DFT results

DFT-HSE06 predicts that tetragonal UCo₂Ge₂ [I4/mmm] ((001) in-plane biaxial strain of +1.6%) has a magnetization M of 1.13 Bohr magnetons per atom.
MACE-MPA-0 (machine-learned potential) gives monoclinic HfTi₂Se₆ [C2/m] ((001) in-plane biaxial strain of -0.8%) an energy relative to the unstrained structure of 0.709 meV/atom and a mean in-plane stress σ_∥ (positive = tensile) of -0.592 GPa.
mBEEF gives Mn2Al2Si [P-3m1] a magnetization M of 0.93 Bohr magnetons per atom.
DFT-HSE06 gives MgRh4CoGa2 [P4/mmm] (+1.2% shear strain between [001] and [110]) a DOS near E_F (about ±0.2 eV) of 0.290 states/eV per atom, a spin polarisation near the Fermi level of -12.30 % and a maximum local spin moment of 2.472 Bohr magnetons.
TASK gives orthorhombic Cu₂AlBS₄ [Aem2] a strong-absorption onset (α = 10 μm⁻¹) of 3.142 eV, a reflectivity at 589 nm of 21.20 %, a 589 nm refractive index of 2.707, a 589 nm extinction coefficient of 0.004, a 193 nm refractive index of 2.497 and a 193 nm extinction coefficient of 0.856.
DFT (LDA) gives trigonal TiRe₂S₄Se₂ [P3m1] (in the NbRe₂S₄Se₂ lattice) a DOS near E_F (about ±0.2 eV) of 0.592 states/eV per atom.
optB88-vdW gives TlNO2 [P3121] (+2.4% biaxial strain in the (0001) plane) (remark: doubtful) a direction-averaged hole mass m_h (harmonic mean) of 5.234 m0.
SCAN+rVV10 gives trigonal TiMo₂SSe₅ [P3m1] (remark: doubtful: it includes the strain energy of another functional's geometry) an enthalpy of formation of -0.73 eV/atom.
CHGNet 0.3.0 (machine-learned potential) gives tetragonal V₅MnFe₄ [P4/mmm] ((001) in-plane biaxial strain of +3%) an energy relative to the unstrained structure of 10.51 meV/atom and a mean in-plane stress σ_∥ (positive = tensile) of 4.441 GPa.
DFT-r2SCAN gives orthorhombic calcium titanium trioxide [Amm2] an electron band mass of 0.72 m0.
DFT-PBEsol predicts that orthorhombic Rh₃PtAl₄ [Pmmm] has an enthalpy of formation of -1.05 eV/atom.
v2-sregTM predicts that rhombohedral GaCoF₆ [R-3] (-0.75% [0001] uniaxial strain) has a magnetization M of 0.50 Bohr magnetons per atom.